Calculated properties

When Zn$_5$Ga in P-6m2 (uniaxial [1-100] strain of -3%) is calculated with PBEsol, the lattice constant a is 2.619 Å, the lattice constant c is 14.62 Å, the density is 7.469 g/cm³, the mean distance to the nearest neighbour is 2.619 Å, the shortest distance from Zn to its first shell of neighbours is 2.619 Å and the longest distance from Zn to its first shell of neighbours is 3.099 Å.
When Ba$_3$Rh$_2$CrO$_9$ in P6$_3$/mmc is calculated with PBE+U, the lattice constant a is 5.753 Å and the lattice constant c is 14.25 Å.
We ran PBE on Ga5AlN6 in Cm (+3% biaxial strain in the (001) plane) and found that its lattice constant a is 12.16 Å, its lattice constant b is 3.299 Å, its lattice constant c is 7.471 Å, its density is 5.291 g/cm³, its mean distance to the nearest neighbour is 1.964 Å and its shortest distance from Al to its first shell of neighbours is 1.905 Å.
We ran PBEsol on Al$_8$C$_3$Si$_3$ in Cm (biaxially strained by +2% in the (001) plane) and found that its lattice constant a is 19.55 Å, its lattice constant b is 3.548 Å, its lattice constant c is 6.134 Å, its density is 2.642 g/cm³, its mean distance to the nearest neighbour is 2.138 Å and its shortest distance from Si to its first shell of neighbours is 2.452 Å.
When Sb$_2$O$_5$ in P2$_1$/c (biaxially strained by +0.8% in the (100) plane) is calculated with r2SCAN, the lattice constant a is 9.743 Å, the lattice constant b is 4.886 Å, the lattice constant c is 7.265 Å, the density is 6.641 g/cm³, the mean distance to the nearest neighbour is 1.945 Å and the shortest distance from O to its first shell of neighbours is 1.885 Å. Experiment gives unstrained Sb2O5 (C2/c) a density of 6.7 g/cm³.
We ran PBE on C16 Zr2Ni in I4/mcm (-0.8% biaxial strain in the (001) plane) and found that its lattice constant a is 6.450 Å, its lattice constant c is 5.287 Å, its density is 7.283 g/cm³, its mean distance to the nearest neighbour is 2.715 Å, its shortest distance from Ni to its first shell of neighbours is 2.643 Å and its longest distance from Ni to its first shell of neighbours is 2.751 Å. Experiment gives unstrained Zr2Ni (CuAl2 (C16) type, I4/mcm) a = 6.483, c = 5.267 Å (298 K). Experiment gives unstrained Zr2Ni (I4/mcm) a density of 7.234 g/cm³ (single crystal, 293 K).
We ran PBE on Ca$_2$Co$_7$P$_4$ in Pmn2$_1$ and found that its lattice constant a is 3.638 Å, its lattice constant b is 9.112 Å and its lattice constant c is 10.25 Å.
When ordered Pt$_5$TlAs$_{0.5}$P$_{0.5}$ in Pmmm (uniaxial [100] strain of -2.4%) is calculated with PBEsol, the lattice constant a is 3.893 Å, the lattice constant b is 7.158 Å, the lattice constant c is 8.093 Å, the density is 18.15 g/cm³, the mean distance to the nearest neighbour is 2.543 Å and the shortest distance from Pt to its first shell of neighbours is 2.405 Å.
We ran PBEsol on CdB2CGe in Ima2 (at 9 GPa) and found that its lattice constant a is 7.084 Å, its lattice constant b is 6.445 Å, its lattice constant c is 5.349 Å, its density is 5.948 g/cm³, its mean distance to the nearest neighbour is 1.799 Å and its mean distance from the Cd site to its 14 nearest neighbours is 2.790 Å.
When Y$_6$CoBr$_{10}$ in P-1 (uniaxial [100] strain of -3%) is calculated with PBEsol, the lattice constant a is 6.944 Å.
When Ga2CS in R3m (+1% uniaxial strain along [0001]) is calculated with PBEsol, the lattice constant a is 3.500 Å, the lattice constant c is 18.54 Å, the density is 4.650 g/cm³, the mean distance to the nearest neighbour is 2.089 Å, the shortest distance from C to its first shell of neighbours is 1.977 Å and the longest distance from C to its first shell of neighbours is 2.051 Å.
When GeReSe$_4$ in P3m1 (external pressure of 1.5 GPa) is calculated with rev-vdW-DF2, the lattice constant a is 3.541 Å, the lattice constant c is 11.58 Å, the density is 7.591 g/cm³, the mean distance to the nearest neighbour is 2.548 Å and the mean distance from the Ge site to its 6 nearest neighbours is 2.555 Å.